{"formula": "CoPdGeSi", "sg": "P21", "case": "(001) surface, 9.4 Å film", "xc": "PBE", "average DOS within approximately ±0.2 eV of the Fermi level [states/eV per atom]": 0.606}
{"formula": "fcc cobalt", "case": "(111) surface plane, 22.0 Å thin film", "xc": "PBE", "average DOS within approximately ±0.2 eV of the Fermi level [states/eV per atom]": 1.054, "spin polarization near the Fermi level [%]": -70.91, "maximum local spin moment [μB]": 1.756}
{"formula": "tungsten disilicide (WSi₂)", "case": "(0001)-oriented slab, thickness ≈ 9 Å, As substituted for the outermost Si", "xc": "r²SCAN", "average DOS within approximately ±0.2 eV of the Fermi level [states/eV per atom]": 0.562}
{"formula": "Ni-Au-Sn compound NiAuSn₂", "sg": "P3̄m1", "case": "(112̄0) surface plane, 4.2 Å thin film", "xc": "PBE", "average DOS within approximately ±0.2 eV of the Fermi level [states/eV per atom]": 0.433}
{"formula": "WMoN2", "sg": "P63/mmc", "case": "(11-20) surface, 4.2 Å film", "xc": "LDA", "average DOS within approximately ±0.2 eV of the Fermi level [states/eV per atom]": 0.475}
{"formula": "Ag2Al3", "sg": "C2/m", "case": "(001) surface, 10.0 Å film", "xc": "r²SCAN", "average DOS within approximately ±0.2 eV of the Fermi level [states/eV per atom]": 0.384}
{"formula": "LiCdO2", "sg": "R-3m", "case": "(11-20) surface, 8.0 Å film", "xc": "PBEsol", "average DOS within approximately ±0.2 eV of the Fermi level [states/eV per atom]": 0.892}
{"formula": "platinum diantimonide (PtSb₂)", "sg": "P3̄m1", "xc": "PBE", "average DOS within approximately ±0.2 eV of the Fermi level [states/eV per atom]": 0.584, "Fermi-surface average of vF [10⁵ m/s]": 8.628}
{"formula": "Mn-Co-Pd-Ni compound MnCoPdNi", "sg": "Pmm2", "case": "(110) surface plane, 6.3 Å thin film", "xc": "PBEsol", "average DOS within approximately ±0.2 eV of the Fermi level [states/eV per atom]": 0.944, "spin polarization near the Fermi level [%]": -60.09, "maximum local spin moment [μB]": 3.596}
{"formula": "K-Hg compound KHg₂", "case": "(110)-oriented slab, thickness ≈ 11 Å, Zn substituted for the outermost Hg", "xc": "r²SCAN", "remark": "doubtful", "average DOS within approximately ±0.2 eV of the Fermi level [states/eV per atom]": 0.454}
{"formula": "delta-tungsten mononitride", "sg": "P6̄m2", "case": "(112̄0) surface plane, 5.7 Å thin film", "xc": "LDA", "average DOS within approximately ±0.2 eV of the Fermi level [states/eV per atom]": 0.336}
{"formula": "CrB-type calcium monosilicide", "case": "(001) surface plane, 13.5 Å thin film", "xc": "rVV10", "average DOS within approximately ±0.2 eV of the Fermi level [states/eV per atom]": 0.232}
{"formula": "Fe-Pt-Ni compound FePtNi₂", "sg": "Pmmm", "case": "(110) surface plane, 6.3 Å thin film", "xc": "LDA", "average DOS within approximately ±0.2 eV of the Fermi level [states/eV per atom]": 1.145, "spin polarization near the Fermi level [%]": -64.70, "maximum local spin moment [μB]": 2.916}
{"formula": "Nb-Pt compound NbPt₂", "sg": "Immm", "case": "(001) surface plane, 12.7 Å thin film", "xc": "RPBE", "average DOS within approximately ±0.2 eV of the Fermi level [states/eV per atom]": 0.882}
{"formula": "PbSi₂Ge₃", "sg": "I4̄m2", "case": "(100) surface plane, 6.2 Å thin film", "xc": "PBE", "average DOS within approximately ±0.2 eV of the Fermi level [states/eV per atom]": 0.420}
{"formula": "Ni-Zn-Ga compound Ni₂ZnGa", "case": "(110)-oriented slab, ca. 8 Å thick", "xc": "r²SCAN", "average DOS within approximately ±0.2 eV of the Fermi level [states/eV per atom]": 0.507}
{"formula": "Fe-Pt-Pd compound Fe₂PtPd", "sg": "Pmmm", "case": "(110) surface plane, 6.5 Å thin film", "xc": "PBEsol", "average DOS within approximately ±0.2 eV of the Fermi level [states/eV per atom]": 0.857, "spin polarization near the Fermi level [%]": -66.92, "maximum local spin moment [μB]": 3.064}
{"formula": "LaIrNiAs₂ (lanthanum iridium nickel arsenide)", "sg": "P4/nmm", "case": "(100) surface plane, 8.7 Å thin film", "xc": "PBE", "average DOS within approximately ±0.2 eV of the Fermi level [states/eV per atom]": 0.650}
{"formula": "hexagonal close-packed yttrium", "xc": "LDA", "average DOS within approximately ±0.2 eV of the Fermi level [states/eV per atom]": 1.959, "Fermi-surface average of vF [10⁵ m/s]": 2.562}
{"formula": "Au-Ag compound AuAg", "sg": "Pmmn", "case": "(010) surface plane, 8.1 Å thin film", "xc": "PBE+D3(BJ)", "remark": "doubtful", "average DOS within approximately ±0.2 eV of the Fermi level [states/eV per atom]": 0.322}
{"formula": "PtNiSi2", "sg": "Pmn21", "xc": "LDA", "average DOS within approximately ±0.2 eV of the Fermi level [states/eV per atom]": 0.252}
{"formula": "Bi-Pd compound BiPd", "sg": "P6₃/mmc", "xc": "PBEsol", "average DOS within approximately ±0.2 eV of the Fermi level [states/eV per atom]": 0.478, "Fermi-surface average of vF [10⁵ m/s]": 8.553}
{"formula": "WP", "case": "(100) film, about 9 Å thick, with C for the outermost P", "xc": "PBE", "average DOS within approximately ±0.2 eV of the Fermi level [states/eV per atom]": 0.607}
{"formula": "fcc iridium", "sg": "Fm3̄m", "xc": "r2SCAN+rVV10", "average DOS within approximately ±0.2 eV of the Fermi level [states/eV per atom]": 0.905, "Fermi-surface average of vF [10⁵ m/s]": 7.961}
{"formula": "ZnSiPAs", "sg": "R3m", "xc": "PBE+D3", "average DOS within approximately ±0.2 eV of the Fermi level [states/eV per atom]": 0.274, "Fermi-surface average of vF [10⁵ m/s]": 4.333}
{"formula": "rock-salt tantalum carbide", "case": "(001) surface plane, 6.7 Å thin film", "xc": "WC", "average DOS within approximately ±0.2 eV of the Fermi level [states/eV per atom]": 0.322}
{"formula": "hcp indium", "case": "(0001) surface plane, 7.9 Å thin film", "xc": "PBEsol", "average DOS within approximately ±0.2 eV of the Fermi level [states/eV per atom]": 0.525}
{"formula": "ordered Hf₀.₅Zr₀.₅C", "sg": "P4/mmm", "xc": "LDA", "average DOS within approximately ±0.2 eV of the Fermi level [states/eV per atom]": 0.143}
{"formula": "marcasite iron ditelluride", "sg": "Pnnm", "case": "(001) surface plane, 5.8 Å thin film", "xc": "PBEsol", "remark": "doubtful", "average DOS within approximately ±0.2 eV of the Fermi level [states/eV per atom]": 1.283}
{"formula": "CuZn", "sg": "R-3m", "case": "(10-10) surface, 6.0 Å film", "xc": "PBEsol", "remark": "doubtful", "average DOS within approximately ±0.2 eV of the Fermi level [states/eV per atom]": 0.349}
{"formula": "L21 TiRu₂Al", "case": "(110) surface plane, 6.4 Å thin film", "xc": "PBEsol", "average DOS within approximately ±0.2 eV of the Fermi level [states/eV per atom]": 0.663}
{"formula": "barium monosilicide (BaSi)", "sg": "Cmcm", "case": "(100) surface plane, 5.0 Å thin film", "xc": "PBE", "average DOS within approximately ±0.2 eV of the Fermi level [states/eV per atom]": 1.164}